Computed values

regular Si atom (as a self-trapping site) near the interface of amorphous HfO2 on amorphous SiO2, 2.2 Å into the amorphous SiO2 from interface 1, at a site bonded to 4 O
functional: HSE06
remark: one site in one model; shallow levels aren't counted; a charge that is stable in HSE06 wasn't tried in r2SCAN
energetically favored charge state with the Fermi level at the top of the valence band of amorphous HfO₂: 0.00 e
stable charge state with the Fermi level at the conduction band minimum of a-HfO₂: -2 e